First-principles data

r2SCAN+rVV10 gives HfSnF6 (space group P2/c) an effective hole mass for density of states calculations of 1.7 mₑ, a N_V (300 K) of 5.8e+19 cm⁻³ and a VB1–VB2 splitting of 0.40 eV.
r2SCAN+rVV10 predicts that SrCa2Br6 (space group C2/m) has an effective hole mass for density of states calculations of 1.4 mₑ, a N_V (300 K) of 4.1e+19 cm⁻³ and a VB1–VB2 splitting of 0.34 eV.
r2SCAN+rVV10 predicts that arsenic dioxide (AsO2) (space group Pc) has an effective hole mass for density of states calculations of 2.9 mₑ, a N_V (300 K) of 1.2e+20 cm⁻³ and a VB1–VB2 splitting of 0.00 eV.
r2SCAN+rVV10 gives TlPaOBr4 (space group C2/m) an effective hole mass for density of states calculations of 3.7 mₑ, a N_V (300 K) of 1.8e+20 cm⁻³ and a VB1–VB2 splitting of 0.21 eV.
r2SCAN+rVV10 predicts that AgSbBr4 (space group C2/c) has an effective hole mass for density of states calculations of 0.81 mₑ, a N_V (300 K) of 1.8e+19 cm⁻³ and a VB1–VB2 splitting of 0.14 eV.
r2SCAN+rVV10 gives VSe4Br (space group C2/c) an effective hole mass for density of states calculations of 1.8 mₑ, a N_V (300 K) of 5.9e+19 cm⁻³ and a VB1–VB2 splitting of 0.09 eV.
HSE06 gives Ca3Ni2O7 (space group Cmc21) an effective hole mass for density of states calculations of 1.6 mₑ and a N_V (300 K) of 5.2e+19 cm⁻³.
r2SCAN+rVV10 predicts that CeY2I6 (space group C2/m) has an effective hole mass for density of states calculations of 11 mₑ, a N_V (300 K) of 9.5e+20 cm⁻³ and an energy separation to the next valence band of the same spin of 0.00 eV.
r2SCAN+rVV10 gives MgPtF6 (space group C2/m) an effective hole mass for density of states calculations of 11 mₑ, a N_V (300 K) of 9.6e+20 cm⁻³ and a VB1–VB2 splitting of 0.20 eV.
r2SCAN+rVV10 predicts that CaPS4 (space group P-1) has an effective hole mass for density of states calculations of 9.2 mₑ, a N_V (300 K) of 7e+20 cm⁻³ and a VB1–VB2 splitting of 0.07 eV.
r2SCAN+U+rVV10 gives Mn7Sb10O18Br8 (space group P-1) an effective hole mass for density of states calculations of 7.7 mₑ, a N_V (300 K) of 5.3e+20 cm⁻³ and an energy separation to the next valence band of the same spin of 0.05 eV.
r2SCAN+rVV10 gives Pd(AsF6)Br (space group P1) an effective hole mass for density of states calculations of 11 mₑ, a N_V (300 K) of 8.6e+20 cm⁻³ and a VB1–VB2 splitting of 0.28 eV.
r2SCAN+rVV10 predicts that AgVO3·H2O (space group Pnma) has an effective hole mass for density of states calculations of 17 mₑ, a N_V (300 K) of 1.8e+21 cm⁻³ and a VB1–VB2 splitting of 0.00 eV.
r2SCAN+rVV10 gives C10H10LiNO3 (space group C2) an effective hole mass for density of states calculations of 5.3 mₑ, a N_V (300 K) of 3e+20 cm⁻³ and a VB1–VB2 splitting of 0.09 eV.
r2SCAN+rVV10 predicts that Sr(OH)I·4H2O (space group P-1) has an effective hole mass for density of states calculations of 6.7 mₑ, a N_V (300 K) of 4.4e+20 cm⁻³ and a VB1–VB2 splitting of 0.39 eV.
r2SCAN predicts that LiCrO3F (space group C2/m) has an effective hole mass for density of states calculations of 11 mₑ, a N_V (300 K) of 9.4e+20 cm⁻³ and a VB1–VB2 splitting of 0.11 eV.
r2SCAN+rVV10 gives AsSe2 (space group C2/m) an effective hole mass for density of states calculations of 1.2 mₑ, a N_V (300 K) of 3.4e+19 cm⁻³ and a VB1–VB2 splitting of 0.12 eV.
r2SCAN+rVV10 gives SiSb (space group C2/m) an effective hole mass for density of states calculations of 1.4 mₑ, a N_V (300 K) of 4e+19 cm⁻³ and a VB1–VB2 splitting of 0.24 eV.
r2SCAN+rVV10 predicts that Hg2O(NO3) (space group P21/c) has an effective hole mass for density of states calculations of 1.4 mₑ, a N_V (300 K) of 4.3e+19 cm⁻³ and a VB1–VB2 splitting of 0.25 eV.
r2SCAN+rVV10 predicts that C5H6AgN3O3 (space group P1) has an effective hole mass for density of states calculations of 7.7 mₑ, a N_V (300 K) of 5.3e+20 cm⁻³ and a VB1–VB2 splitting of 0.02 eV.
r2SCAN+U+rVV10 predicts that MnSn2O2Br2 (space group C2/m) has an effective hole mass for density of states calculations of 3.0 mₑ, a N_V (300 K) of 1.3e+20 cm⁻³ and an energy separation to the next valence band of the same spin of 0.13 eV.
r2SCAN+rVV10 predicts that BiPaS4 (space group P2/m) has an effective hole mass for density of states calculations of 2.1 mₑ, a N_V (300 K) of 7.4e+19 cm⁻³ and a VB1–VB2 splitting of 0.38 eV.
r2SCAN+rVV10 predicts that SrN2Br2 (space group C2/m) has an effective hole mass for density of states calculations of 12 mₑ, a N_V (300 K) of 1e+21 cm⁻³ and a VB1–VB2 splitting of 0.07 eV.
r2SCAN+rVV10 predicts that Ca(SH)Cl (space group C2/m) has an effective hole mass for density of states calculations of 6.7 mₑ, a N_V (300 K) of 4.3e+20 cm⁻³ and a VB1–VB2 splitting of 0.43 eV.
r2SCAN+rVV10 predicts that zinc indium sulfide (ZnIn2S4) (space group P2/m) has an effective hole mass for density of states calculations of 3.2 mₑ, a N_V (300 K) of 1.4e+20 cm⁻³ and a VB1–VB2 splitting of 0.10 eV.
r2SCAN+rVV10 predicts that potassium bicarbonate (KHCO3) (space group P21/c) has an effective hole mass for density of states calculations of 7.6 mₑ, a N_V (300 K) of 5.2e+20 cm⁻³ and a VB1–VB2 splitting of 0.00 eV.
r2SCAN+rVV10 gives C4H2CuN2O2 (space group C2/c) an effective hole mass for density of states calculations of 13 mₑ, a N_V (300 K) of 1.2e+21 cm⁻³ and an energy separation to the next valence band of the same spin of 0.00 eV.
r2SCAN+rVV10 predicts that AuRhCl4 (space group C2/c) has an effective hole mass for density of states calculations of 13 mₑ, a N_V (300 K) of 1.2e+21 cm⁻³ and a VB1–VB2 splitting of 0.00 eV.
r2SCAN+rVV10 predicts that NbS2I2 (space group C2/m) has an effective hole mass for density of states calculations of 4.6 mₑ, a N_V (300 K) of 2.5e+20 cm⁻³ and a VB1–VB2 splitting of 0.42 eV.
r2SCAN+rVV10 gives PbOs2O2Cl6 (space group Immm) an effective hole mass for density of states calculations of 6.3 mₑ, a N_V (300 K) of 4e+20 cm⁻³ and an energy separation to the next valence band of the same spin of 0.00 eV.
r2SCAN+rVV10 gives Sr2CaI6 (space group C2/m) an effective hole mass for density of states calculations of 1.1 mₑ, a N_V (300 K) of 3e+19 cm⁻³ and a VB1–VB2 splitting of 0.23 eV.
r2SCAN+U+rVV10 predicts that Mn3Ga2Cl8 (space group C2/m) has an effective hole mass for density of states calculations of 3.4 mₑ, a N_V (300 K) of 1.6e+20 cm⁻³ and an energy separation to the next valence band of the same spin of 0.02 eV.